Simulation summary

At the N12 level, Rb2LiYF6 (Fm-3m) shows a lowest optical phonon at the zone centre (negative if imaginary) of 73.31 cm⁻¹, a mean electronic relative permittivity of 2.148, a long-wavelength refractive index (mean over directions) of 1.466 and a birefringence (extraordinary less ordinary index) of 0.000.
At the DFT-r2SCAN level, Al2SSe2 (Imm2) (on the lattice of Ga2SSe2) shows a lowest optical phonon at the zone centre (negative if imaginary) of 96.30 cm⁻¹.
At the DFT-PBEsol level, MgIn2S4 (I-42m) (on the lattice of MgIn2Se4) shows a lowest optical phonon at the zone centre (negative if imaginary) of 75.16 cm⁻¹, a mean electronic relative permittivity of 5.287 and a long-wavelength refractive index (mean over directions) of 2.299.
According to SevenNet-0+D3(BJ) (machine-learned potential), ZrAs2O6F2 (P-3m1) (on the lattice of ZrP2O6F2) has a lowest optical phonon at the zone centre (negative if imaginary) of -96.82 cm⁻¹.
According to DFT-r2SCAN, LiAlTe2 (I-42d) has a lowest optical phonon at the zone centre (negative if imaginary) of 54.53 cm⁻¹, a mean lattice thermal conductivity at 300 K of 6.899 W/(m K), a lattice thermal conductivity across the c axis at 300 K of 6.156 W/(m K), a lattice thermal conductivity along the c axis at 300 K of 8.385 W/(m K) and a mean lattice thermal conductivity at 300 K with a single isotope of each element of 7.192 W/(m K).
According to MACE-MPA-0 (machine-learned potential), NbTa2AsP2 (Amm2) (-3% uniaxial strain along [001]) has a lowest optical phonon at the zone centre (negative if imaginary) of 95.04 cm⁻¹.
At the DFT-r2SCAN level, B4PAsSb2 (Pmm2) (at 12 GPa) shows a lowest optical phonon at the zone centre (negative if imaginary) of 112.7 cm⁻¹, a mean lattice thermal conductivity at 300 K of 199.2 W/(m K) and a mean lattice thermal conductivity at 300 K with a single isotope of each element of 239.2 W/(m K).
According to DFT-r2SCAN, AgPdH3 (P63/mmc) (on the lattice of KPdH3) has a lowest optical phonon at the zone centre (negative if imaginary) of -434.1 cm⁻¹.